Computed values

near-interfacial O_i defect in a heterostructure of a-Al2O3 on bixbyite In2O3(001), 2.7 Å into the amorphous Al2O3 from interface 2, bonded to 1 Al + 1 In + 1 O at charge +2, bonded to 3 Al at charge -2 by TASK (remark: one site in one model; the glass itself may hold the carrier; not converged with the cell's size; its depth differs with its charge; the same calculation in HSE06 missed its lab check) => ε(+2/0) − E_VBM of bixbyite In2O3 0.52 eV